compound; functional; r2SCAN lattice constant of the cubic phase [angstrom]; r²SCAN frequency of the softest polar mode [cm⁻¹, negative if imaginary]; E_nonpolar − E_polar at the lowest polar minimum (r2SCAN) [meV per formula unit]; r²SCAN polarisation at the bottom of the energy well [μC/cm²]; polar-mode Z* (r2SCAN) [e]
rhombohedral perovskite CsGeCl₃; DFT-r2SCAN; 5.277; -159; 163.8; 32.8; 7.13